With HSE, we obtain for the (010) surface of Y6Sb5Se in C2/m (12.8 Å film) a density of states within about 0.2 eV of the Fermi level of 0.226 states/eV per atom. With GAM, we obtain for the (110) surface of VMo2 in Cmcm (12.0 Å film) a density of states within about 0.2 eV of the Fermi level of 0.902 states/eV per atom. With DFT-LDA, we obtain for heazlewoodite-type trinickel diselenide(101̄0) surface (5.1 Å thin film) a density of states within about 0.2 eV of the Fermi level of 0.953 states/eV per atom. With TASK, we obtain for Sn₂Al₂Ba(100) surface in P4/nmm, No. 129 (5.1 Å thin film) (remark: doubtful) a density of states within about 0.2 eV of the Fermi level of 0.304 states/eV per atom. With GGA-PBEsol, we obtain for NbCaB₄(112̄0) surface in P6/mmm, No. 191 (7.7 Å thin film) a density of states within about 0.2 eV of the Fermi level of 0.411 states/eV per atom. Calculations on GaNiV(112̄0) surface in P6̄m2, No. 187 (4.1 Å thin film) with r²SCAN yield a density of states within about 0.2 eV of the Fermi level of 1.361 states/eV per atom. Calculations on a film, in (100) orientation, of Sn₆AuPdSb₂ (roughly 12 angstroms thick, using the ordered phase's crystallographic axes, outermost tin atoms replaced by lead) with HSE yield a density of states within about 0.2 eV of the Fermi level of 0.315 states/eV per atom. Calculations on AuPt₂Te₃(0001) surface in P3̄m1, No. 164 (10.2 Å thin film) with optB88-vdW yield a density of states within about 0.2 eV of the Fermi level of 0.307 states/eV per atom. With GGA-PBEsol, we obtain for PdCaGe(010) surface in P2₁/c, No. 14 (11.4 Å thin film) a density of states within about 0.2 eV of the Fermi level of 0.492 states/eV per atom. Calculations on the (101) surface of Sc5Pd4Zn in P4/mmm (9.6 Å film) with r²SCAN+rVV10 yield a density of states within about 0.2 eV of the Fermi level of 0.705 states/eV per atom. Calculations on the (100) surface plane of Pd₂Si (palladium silicide) in P4/nmm, No. 129 (9.3 Å thin film) with GGA-PBEsol yield a density of states within about 0.2 eV of the Fermi level of 0.283 states/eV per atom. With TASK, we obtain for a (001) film of Ti3Zn2O (about 8 Å thick (on the ordered crystal's own axes)) a density of states within about 0.2 eV of the Fermi level of 0.661 states/eV per atom.